{"formula": "C in fcc Cu (at the Σ3 (111)[11̄0] coherent twin STGB)", "case": "interstitial, 6.02 solute atoms/nm²", "xc": "r²SCAN", "remark": "the solute's site lies off the boundary plane", "shortest C–Cu interatomic distance [Å]": 1.92, "Bader charge of the C solute [e]": -1.02, "expansion normal to the boundary relative to the clean boundary [Å]": 0.34}